harmonic transition-state theory on rev-vdW-DF2 gives the reaction CHCCHCC* → CCCHCC* + H* on Al/Co-terminated CoAl(110) precovered with 4.4 O per nm² (0.91 nm² cell) (remark: this method missed its lab check on clean surfaces' barriers; the layer rearranges into a lower form than its reference; counts from the reactant's rearranged layer) a log10 of the forward rate coefficient in s⁻¹ at 200 °C of 7.9, a log10 of the forward rate coefficient in s⁻¹ at 300 °C of 8.9, a log10 of the forward rate coefficient in s⁻¹ at 400 °C of 9.6 and a log10 of the reverse rate coefficient in s⁻¹ per surface site at 300 °C, for unit coverages of the reacting species of 4.9.

DFT (PBEsol) gives perovskite BaTiO3 with 1 Mg for Ti and 2 La for Ba in 8 formula units (lowest arrangement found, stress-free, space group Cm, pseudocubic axes a ≤ b ≤ c) (remark: not checked against measurements; functionals disagree on whether it's polar; includes local shifts around the defects) an avg. Ti polar shift ∥ a of 0.019 angstrom, a polar displacement parallel to b averaged over titanium sites of 0.094 angstrom and an average polar shift of Ti in the c direction of 0.094 angstrom.

r2SCAN meta-GGA predicts that a Cd-on-Nb substitution in NbN (No. 187) (remark: a structure wasn't relaxed in its final electronic state) has a q_Bader(Cd) of 0.79 e, an atomic magnetic moment of cadmium of 0.04 Bohr magnetons, an Ω_rel of 3.5 Å3, a shortest Cd-N interatomic distance of 2.37 angstrom and a shortest Cd-Nb interatomic distance of 2.85 angstrom.

HSE06 ΔSCF on r²SCAN geometries gives an In atom (with a share of the trapped electrons; neighbours O at 2.14, 2.24, 2.24, 2.32 and 2.35 Å; nearest metal In at 2.93 Å; 2.67 Å from the defect) at interstitial H (charge -1; as a hydroxyl; nearest metals In at 2.5 Å, In at 2.7 Å, In at 2.8 Å, Ga at 2.8 Å and Ga at 2.9 Å) in amorphous indium gallium zinc oxide with an atomic ratio of In:Ga:Zn = 10:1:1 (remark: not checked against measurements; a learned potential made the glass; it may ionize in a larger cell; metals trap two of the electrons, and in HSE06 such forms are almost never as stable as charge +1; without the cell's charged background, about 0.2 eV higher per unit of positive charge) a core-electron binding energy shift ΔCEBE of In 3d from the In mean in the defect-free film of -0.59 eV.

r²SCAN on HSE06 geometries gives P on O's site in bixbyite In2O3 (Ia-3) (charge +2, spin 1/2, about C1 symmetry, nucleus: In with 5 O at 2.09 to 2.22 Å and 1 P at 2.64 Å, 2.64 Å from the atom with the most spin) (remark: this charge is never the stable one) a NQCC of ¹¹⁵In of 125 MHz and an integrated spin magnetization in the atom's Voronoi volume of 0.024 electrons.

HSE06 ΔSCF gives an Al atom (bonded to 4 N at 1.87 to 1.93 Å; 2.0 Å from the defect's centre; 3.1 Å into the Al0.25Ga0.75N from the interface at the N face (000-1) of Al0.25Ga0.75N) at interstitial H (charge +1; 5.1 Å into the Al0.25Ga0.75N from the interface at the N face (000-1) of Al0.25Ga0.75N) in a stack of Si3N4 on the polar faces of Al0.25Ga0.75N (remark: atoms' shifts narrowly missed their lab check; one small model of the interface; the frozen core made Al's shifts 12% off in test molecules) an Al 2p binding energy minus its average over interior sites of the Al0.25Ga0.75N without the defect of 0.60 eV.

r²SCAN+rVV10 predicts that the band of the Ga-O stretch of O bonded to Ga, In and Sn (mixed with the Sn-O stretch of O bonded to Ga, In and Sn; one mode per cell) at the reacting site before the step O-SnMe3* + H2O → O-SnMe2(OH)* + CH4 (earlier: SnMe4 binds at O-H and loses Me as CH4) on amorphous InGaZnO4 with 6.9 OH/nm² (cell area 1.2 nm²) (remark: not checked against measurements; one small patch, and a learned potential made the glass) has an I_IR per cell (E ⊥ surface) of 88 km/mol.

HSE06 ΔSCF predicts that a Si atom (bonded to 1 F at 1.60 Å and 3 C at 1.88 Å; bonded to the added F; 0.8 Å into the 4H-SiC from the interface at the Si face (0001) of 4H-SiC) at a Si dangling bond (backed by three C) with added F (charge 0; at the interface at the Si face (0001) of 4H-SiC) in a stack of nitrided SiO2 on the polar faces of 4H-SiC (remark: atoms' shifts narrowly missed their lab check; one small model of the interface; the frozen core made Si's shifts 12% too large in test molecules) has a defect-induced shift in the Si 2p binding energy of the same atom of 0.90 eV.